[GFN1-xTB (tight binding)] graphite (carbon) in P63/mmc, (0001) in-plane biaxial strain of +0.5%: calculated Eg = 0.00 eV [measured: unstrained C (graphite, P63/mmc): band gap = 0.0 eV (0 K)]